DFT (r2SCAN) gives Mg4GeSi [P4/mmm] (at 300 K) a cubic forces at classical thermal displacements percent of harmonic of 19, a four phonon percent of heat carrying phonons scattering of 7 and a tunnelling percent of conductivity of 3. r2SCAN+rVV10 predicts that CdTe [P6422] (at 300 K) has a cubic forces at classical thermal displacements percent of harmonic of 25, a four phonon percent of heat carrying phonons scattering of 21 and a tunnelling percent of conductivity of 13. r2SCAN+U gives Ni5O6 [C2/m] (at 600 K) a cubic forces at classical thermal displacements percent of harmonic of 23, a four phonon percent of heat carrying phonons scattering of 9 and a tunnelling percent of conductivity of 10. r2SCAN+rVV10 gives ordered Ba₀.₂₅Ca₀.₇₅Te [P6₃/mmc, No. 194] (calculated at 300 K) a cubic forces at classical thermal displacements percent of harmonic of 20, a four phonon percent of heat carrying phonons scattering of 8 and a tunnelling percent of conductivity of 6. r2SCAN+U predicts that ZnFeSi₂O₆ [C2/c, No. 15] (calculated at 600 K) has a cubic forces at classical thermal displacements percent of harmonic of 20, a four phonon percent of heat carrying phonons scattering of 14 and a tunnelling percent of conductivity of 25. r2SCAN+rVV10 predicts that ordered Sr₀.₆₂₅Ca₀.₃₇₅Te [R3̄m, No. 166] (calculated at 300 K) has a cubic forces at classical thermal displacements percent of harmonic of 20 and a four phonon percent of heat carrying phonons scattering of 10. DFT (r2SCAN) predicts that BaPtO₃ [P6₃mc, No. 186] (calculated at 600 K) has a cubic forces at classical thermal displacements percent of harmonic of 21, a four phonon percent of heat carrying phonons scattering of 18 and a tunnelling percent of conductivity of 6. DFT (r2SCAN) predicts that Ca2NBr [R-3m] (at 300 K) has a cubic forces at classical thermal displacements percent of harmonic of 15, a four phonon percent of heat carrying phonons scattering of 8 and a tunnelling percent of conductivity of 3. DFT (r2SCAN) gives CaPt(BO3)2 [R-3] (at 300 K) a cubic forces at classical thermal displacements percent of harmonic of 13, a four phonon percent of heat carrying phonons scattering of 4 and a tunnelling percent of conductivity of 2. r2SCAN+U gives denningite-type CuMnTe₄O₁₀ (calculated at 300 K) a cubic forces at classical thermal displacements percent of harmonic of 16, a four phonon percent of heat carrying phonons scattering of 17 and a tunnelling percent of conductivity of 32. DFT (r2SCAN) gives YScTeO6 [P-31c] (at 600 K) a cubic forces at classical thermal displacements percent of harmonic of 19, a four phonon percent of heat carrying phonons scattering of 6 and a tunnelling percent of conductivity of 10. DFT (r2SCAN) predicts that Sr₂Ga₂O₅ [Pbca, No. 61] (calculated at 600 K) has a cubic forces at classical thermal displacements percent of harmonic of 25, a four phonon percent of heat carrying phonons scattering of 20 and a tunnelling percent of conductivity of 45.